DFT results

According to rev-vdW-DF2, BN (boron nitride) (P-6m2) ((0001) plane strained biaxially by +4.5%, remaining dimensions unchanged) has an energy relative to the unstrained cell of 108.1 meV/atom and a mean in-plane stress, positive in tension of 39.55 GPa.

At the EAM (force field) level, B2 nickel monoaluminide ((111) biaxial strain, ε = +0.8%) shows an energy relative to the unstrained cell of 1.594 meV/atom and a mean in-plane stress, positive in tension of 2.766 GPa.

According to PBE, ordered Cd0.5Zn0.5O (R3m) ((11-20) biaxial strain, ε = +1%) has an energy relative to the unstrained cell of 1.357 meV/atom and a mean in-plane stress, positive in tension of 1.612 GPa.

According to rev-vdW-DF2, cubic gallium antimonide (uniaxially strained by -3% along [111]) has an energy relative to the unstrained cell of 7.124 meV/atom and a uniaxial stress, positive in tension of -2.401 GPa.

According to r2SCAN, intermetallic BaPt5 (P6/mmm) ((0001) biaxial strain, ε = +1.5%) (remark: doubtful) has an energy relative to the unstrained cell of 5.437 meV/atom.

According to PET-OMAD-S (machine-learned potential), intermetallic Ag2Cu3Al5 (C2/m) (+2.25% [001]/[010] shear strain) has an energy relative to the unstrained cell of 1.256 meV/atom and a shear stress of 1.189 GPa.

At the PET-OMat-S (machine-learned potential) level, NbMoAl10 (R-3) (-2% uniaxial strain along [0001]) shows an energy relative to the unstrained cell of 3.467 meV/atom and a uniaxial stress, positive in tension of -3.483 GPa.

According to PBE, ordered In0.5Ga0.5N (R3m) ((0001) plane strained biaxially by -3.6%, remaining dimensions unchanged) has an energy relative to the unstrained cell of 40.74 meV/atom and a mean in-plane stress, positive in tension of -13.92 GPa.

At the PET-OMat-S (machine-learned potential) level, Cr2WMoN4 (Cm) (+1.2% biaxial strain in the (100) plane) (remark: doubtful: the cells may differ in a second way, such as a distortion that only some of them made, so their differences needn't come from the stated change) shows an energy relative to the unstrained cell of 5.754 meV/atom and a mean in-plane stress, positive in tension of 5.507 GPa.

According to PBEsol, intermetallic LuPdIn (P-62m) ((0001) biaxial strain, ε = +1%) (remark: doubtful) has an energy relative to the unstrained cell of 1.920 meV/atom.

According to GFN1-xTB (tight binding), CoNi3Si4 (Pmc21) (+0.8% biaxial strain in the (001) plane) (remark: doubtful: it relaxed to a cell whose proportions differ from the given one's by over 8%) has an energy relative to the unstrained cell of 0.818 meV/atom and a mean in-plane stress, positive in tension of 0.922 GPa.

According to PET-MAD-S 1.6 (machine-learned potential), a 2D slab of TaS2 (tantalum disulfide) (isotropic in-plane strain of +0.8%) has an energy relative to the unstrained cell of 0.938 meV/atom and a mean in-plane stress, positive in tension of 0.563 N/m.

At the MACE-MPA-0 (machine-learned potential) level, intermetallic RuCoAl2 (I4/mmm) (uniaxial strain ∥ [100]: +2%, transverse dimensions constant) shows an energy relative to the unstrained cell of 5.397 meV/atom and a uniaxial stress, positive in tension of 6.667 GPa.

At the LDA level, Cu2CdSnO4 (P-3m1) (+1.6% biaxial strain in the (11-20) plane) shows an energy relative to the unstrained cell of 4.252 meV/atom and a mean in-plane stress, positive in tension of 3.186 GPa.

At the PET-OMat-S (machine-learned potential) level, the ruthenium cobalt nickel silicide Ru2CoNiSi8 (Cm) (uniaxially strained by -3% along [001]) shows an energy relative to the unstrained cell of 5.892 meV/atom and a uniaxial stress, positive in tension of -4.427 GPa.

According to MACE-MPA-0 (machine-learned potential), the potassium chromium platinum fluoride K4CrPtF12 (R-3m) ((0001) biaxial strain, ε = +0.5%) has an energy relative to the unstrained cell of 0.067 meV/atom and a mean in-plane stress, positive in tension of 0.114 GPa.